{"compound": "cubic BAs", "space_group": "F-43m", "system": "Si on B's site next to Si on B's site, charge 0, atom: Si with 4 As at 2.28 to 2.49 Å and 1 Si at 2.53 Å, part of the defect", "method": "r²SCAN ΔSCF", "remark": "such values missed their lab check; one k-point can split like atoms by about 0.3 eV; the frozen core may make Si's shifts 10 to 20% too large", "Si 2p core-level binding energy shift relative to substitutional Si on the B site in charge state +1 [eV]": -1.09, "initial-state component of the Si 2p XPS chemical shift, referenced to silicon substituting for boron in the +1 charge state [eV]": -0.94, "final-state component of the Si 2p CLS (vs. Si_B with q = +1) [eV]": -0.15}
{"compound": "o-HfO2", "space_group": "Pca21, No. 29", "system": "defect pair of hafnium-site magnesium and oxygen-site carbon, charge state +4, 4-fold coordinated O site, C1 symmetry", "method": "PBEsol at r²SCAN's lattice", "mean C–O distance (defect C to 3 O neighbours) [angstrom]": 1.295, "mean Mg–O distance (defect Mg to 3 O neighbours) [angstrom]": 1.923}
{"compound": "added Ti atom in a-SiCN:H (H content 21 at.%)", "system": "charge state +4, ground-state site in each structural model, averaged over models", "method": "r²SCAN", "remark": "the glass is a bond-switching model; the guest binds to a flaw of the glass in some cells", "Bader charge of Ti [e]": 1.92, "M_tot [Bohr magnetons]": 0.0}
{"compound": "zircon-type HfO4Si", "system": "defect pair of hafnium-site lanthanum and oxygen-site fluorine, lowest-energy configuration for each charge state", "method": "HSEsol", "remark": "the supercell may bias an open shell's anisotropy; not checked against measurements", "change in formation energy per unit tensile biaxial strain in the (001) plane for charge state +1 with the Fermi level at the valence band maximum [meV/%]": -296, "rate of change of the formation energy with uniaxial-stress tensile strain along [100], q = +1, Fermi energy at the valence band edge, lowest value over orientations [meV/%]": -167, "maximum strain derivative of the defect formation energy over orientations, uniaxial tension along [100], charge state +1, Fermi level at the VBM [meV/%]": -112}